First-principles data

compound, symmetry, case, experiment, method, remark, E_surf [J/m^2]
Ti-Ta compound TiTa, No. 65, "(0 1 0) slab, 9.2 Å thick", -, RPBE, doubtful: it includes the strain energy of another functional's geometry, 2.08
B2 MgAu, Pm-3m, "(110) surface, 14.0 Å film", -, GGA-PBEsol, doubtful: it includes the strain energy of another functional's geometry, 0.98
SnGeTe2, No. 8, "(0 1 0) slab, 6.4 Å thick", -, PET-MAD-S 1.6 (machine-learned potential), doubtful, 0.41
anti-Ruddlesden-Popper Ca4P2O, -, "(1 0 0) slab, 8.9 Å thick", -, GGA-PBEsol, -, 0.87
CoAs, Pnma, "(001) surface, 5.9 Å film", -, GGA-PBE, -, 1.06
potassium yttrium sulfide KYS2, No. 166, "(11-20) slab, 4.1 Å thick", -, r²SCAN+D3(BJ), -, 0.71
L12 FePd3, No. 221, "(1 1 1) slab, 9.0 Å thick", -, PET-OMat-S (machine-learned potential), -, 1.43
TeSe, P4/mmm, "(001) surface, 9.4 Å film", -, PBE+D4, -, 0.37
Sc-Au compound ScAu3, No. 194, "(0001) slab, 9.6 Å thick", -, LDA, doubtful: it includes the strain energy of another functional's geometry, 1.45
rock-salt aluminium arsenide, No. 225, "(0 0 1) slab, 15.9 Å thick", -, WC, doubtful: it includes the strain energy of another functional's geometry, 0.54
monoclinic zirconium oxide, No. 14, "(0 0 1) slab, 5.2 Å thick", "ZrO2 (monoclinic, P21/c): mean surface energy 3.4 J/m² (surface enthalpy, anhydrous surface, averaged over facets, calorimetry on nanoparticles)", PET-OMat-S (machine-learned potential), -, 1.07
cristobalite silicon dioxide, No. 92, "(1 0 0) slab, 5.0 Å thick", "SiO2 (amorphous): mean surface energy 0.26 J/m² (296 K, total surface energy (enthalpy), heat of solution)", LDA, doubtful: it includes the strain energy of another functional's geometry, 0.80
cadmoselite (cadmium(II) selenide), -, "(11-20) slab, 6.4 Å thick", -, GGA-PBEsol, -, 0.33
fcc ruthenium metal, -, "(1 1 0) slab, 8.1 Å thick", -, GGA-PBEsol, doubtful: it includes the strain energy of another functional's geometry, 3.19
Mg-Cu-Al compound MgCuAl2, No. 63, "(0 0 1) slab, 3.5 Å thick", -, GGA-PBE, doubtful: it includes the strain energy of another functional's geometry, 1.45
cubic BaCl2, Fm-3m, "(110) surface, 12.9 Å film", -, GGA-PBE, -, 0.25